Computed values

[HSE06 hybrid DFT] zinc-blende GaAs (space group F-43m), B on Ga's site next to a vacancy of Ga, charge -2, spin 1/2, about Cs symmetry, nucleus: As with 1 B at 2.16 Å and 3 Ga at 2.49 Å, 3.48 Å from the atom with the most spin (remark: the isotropic part lacks core polarization; in a test radical the isotropic part was over 25% off the all-electron value): isotropic part of the ⁷⁵As hyperfine interaction = 70.1 MHz, axial component T of the As-75 hyperfine tensor (A∥ = a_iso + 2T) = 15.2 MHz